DFT results

| crystal | space group | case | method | result |
|---|---|---|---|---|
| tetragonal niobium tetratelluride | P4/mcc | (110) surface, d<sub>slab</sub> = 14.0 Å | DFT-PBE | ⟨d<sub>NN</sub>⟩ 2.863 Å; slab thickness between the outermost nuclei 13.47 Å; shortest interatomic distance d<sub>min</sub> 2.765 Å |
| CsCl-type MgAu | - | - | DFT (LDA) | density of electronic states g(E) within roughly 0.4 eV on either side of the Fermi level 0.270 states/eV per atom |